compound & symmetry & functional & remark & calculated bandgap [eV] \\
\hline
orthorhombic FeScO₃ & Amm2 & HSE06 & not the ground state; doubtful & 2.65 \\
rhombohedral LiRb₄H₅ & R3̄m & optB88-vdW & - & 2.87 \\
monoclinic In₂TlCs₃O₆ & C2/m & HSEsol & - & 2.71 \\
tetragonal NiRhAl₄ & I422 & optB86b-vdW & - & 0.00 \\